{"formula": "Ge4SeS3", "sg": "P-1", "xc": "HSE", "calculated band gap [eV]": 1.63}
{"formula": "Sr2PdSi3", "sg": "P6/mmm", "xc": "r²SCAN", "net moment [μB per atom]": 0.00}
{"formula": "LuO19Ta7", "sg": "P-6c2", "xc": "r2SCAN+rVV10", "energy of formation [eV per atom]": -3.22}
{"formula": "Y2ON", "sg": "R-3m", "xc": "r²SCAN", "bulk modulus [GPa]": 164}
{"formula": "AlCaHSi", "sg": "P3m1", "xc": "r2SCAN+rVV10", "bulk modulus [GPa]": 59}
{"formula": "NiAs-type SbTi", "xc": "HSE06 with spin-orbit coupling", "inversion energy by HSE06 (negative if inverted) [eV]": -0.37}
{"formula": "Au2GeO3", "sg": "Cmc2_1", "xc": "HSE", "calculated band gap [eV]": 0.57}
{"formula": "InSe3Y", "sg": "R3m", "xc": "DD-r2SCANH with spin-orbit coupling", "excess of the least direct gap over the band gap by DD-r2SCANH [eV]": 0.00}
{"formula": "Ag5GaSn", "sg": "C2/c", "xc": "r²SCAN", "shear modulus [GPa]": 25, "Young's modulus [GPa]": 68}
{"formula": "HoNiO3", "sg": "Pnma", "xc": "r²SCAN", "density [g/cm³]": 8.70, "energy above competing phases [meV/atom]": -62}
{"formula": "O2SrZn(101) slab", "sg": "Pnma", "xc": "r²SCAN", "ionization potential [eV]": 4.26}
{"formula": "B2Cr5P(213) slab", "sg": "I4/mcm", "xc": "r²SCAN", "surface energy [J/m²]": 2.53}
{"formula": "alpha-MoNiO4", "sg": "C2/m", "xc": "r²SCAN", "shear modulus [GPa]": 54, "Young's modulus [GPa]": 143}
{"formula": "Bi2CaSe4", "sg": "R-3m", "xc": "an optimally tuned hybrid (PBE-based)", "tuned share of exact exchange at short range [%]": 28.7, "spread of the Wannier function that it's tuned on [Å²]": 3.34}
{"formula": "SbSeY2", "sg": "R-3m", "xc": "r²SCAN", "mean ε2 of the transitions between bands from 800 to 2500 nm": 3.6, "mean absorption of a small sphere in water from 700 to 1350 nm [μm² per μm³]": 18.3, "mean absorption of a small sphere in water from 400 to 700 nm [μm² per μm³]": 12.3}
{"formula": "BrErO", "sg": "P4/nmm", "xc": "r2SCAN+rVV10", "lattice thermal conductivity along a at 300 K by the Boltzmann equation in r2SCAN [W/(m K)]": 9.58, "lattice thermal conductivity along b at 300 K by the Boltzmann equation in r2SCAN [W/(m K)]": 9.58, "lattice thermal conductivity along c at 300 K by the Boltzmann equation in r2SCAN [W/(m K)]": 0.90, "free path beyond which half of the heat is carried at 300 K by the Boltzmann equation in r2SCAN [nm]": 14.4, "mean lattice thermal conductivity with one isotope of each element at 300 K by the Boltzmann equation in r2SCAN [W/(m K)]": 6.75, "share of the heat-carrying phonons' scattering that is by four-phonon collisions at 300 K by the Boltzmann equation in r2SCAN [%]": 13.7}